Calculated properties

Crystal, Symmetry, System, measured, Theory, Computed band gap [eV]
SeOF2, Pca21, -, -, TASK, 5.33
monoclinic Fe6Ga2Al, #12, -, -, HSEsol, 0.00
orthorhombic CoAl2SO8, #65, -, -, GGA-PBEsol, 0.00
Ga5Al3Se5S3, P3m1, +0.75% uniaxial strain along [1-100], -, rev-vdW-DF2, 1.01
orthorhombic TaMoSi, #62, -, -, r²SCAN, 0.00
Nb4Rh4As3P, Pm, -, -, GGA-PBEsol, 0.00
orthorhombic C5H5NO3, #62, pressurized to 1 GPa, -, rMGGAC, 4.30
trigonal Ta3VC2P2, #164, -, -, HSEsol, 0.00
trigonal K2BaMnV2O8, #164, +1% equibiaxial strain in (11-20), -, HSE12, 4.51
ordered W0.5Mo0.5S1.5Se0.5, -, "sheet, uniaxial strain of -2% in the sheet plane, transverse to the shortest primitive vector", -, HISS, 2.33
Laves phase KBi2, -, -, "band gap 0 eV (a metal, no gap)", GGA-PBEsol, 0.00
orthorhombic Ge2H6O2S, #63, -0.75% uniaxial deformation along [010], -, TPSS, 3.30